Compound & Case & Method & Remark & Result \\
\hline
gas-phase abstraction Ir(acac)(CO)2 + OH → Ir(CH3C(O)CHC(CH2)O)(CO)2 + H2O & acac: acetylacetonate & PBE0-D3(BJ)//ωB97X-D3(BJ) & the same calculation in ωB97M-V missed its lab check on activation energies & Δ‡H at 298 K (doublet PES, referenced to separated reactants) -15.2 kJ mol⁻¹ \\
gas-phase reaction MoO2(tBu-amd)2 + H2 → MoO2H(tBu-amd) + HtBu-amd & tBu-amd: N,N'-di-tert-butylacetamidinato & PBE0-D3(BJ) & not checked against measurements & enthalpy of activation at 298 K (one step, relative to separated reactants) 130.9 kJ mol⁻¹; ΔS‡ (298 K, 1 bar), one step, relative to separated reactants -131 J/(mol K) \\